## TaMoS4 in P-6m2
PBE+D3(BJ) results
a-axis length: 3.227 Å
cell parameter along the c axis: 12.00 Å

## NaNbS2 in P6_3/mmc
MACE-MPA-0 (machine-learned potential) results
formation enthalpy: -1.24 eV per atom

## TiTaC2 in R-3m, neutral C-site vacancy (V_C) (next to 6 Ta), 32-atom cell, from the pure elements
DFT (PBE) results
remark: doubtful: it includes the strain energy of another functional's geometry
formation enthalpy: 0.63 eV

## RuCo5Ni in Cm
DFT (PBE) results
average volume per atom: 11.4 Å³ per atom

## WMoTe4 in Pm, sheet, 1 layer
PBE+D3(BJ) results
average DOS within approximately ±0.2 eV of the Fermi level: 0.194 states/eV per atom

## Ru3Ir5 in Amm2, neutral Ru-on-Ir antisite (Ru_Ir) (site 3 of 3), 32-atom cell
SCAN results
average DOS within approximately ±0.4 eV of the Fermi level: 0.930 states/eV per atom

## SnPbGe2Si16 in Pm
DFT (PBEsol) results
remark: doubtful: it includes the strain energy of another functional's geometry
mixing enthalpy with respect to R3m SnGeSi8 and R3m PbGeSi8: 0.254 meV atom⁻¹

## ordered Hf0.5Zr0.5Se2 in P-3m1, neutral Zr-site vacancy (V_Zr), 36-atom cell
DFT-LDA results
remark: doubtful
total magnetization of the cell: 0.007 Bohr magnetons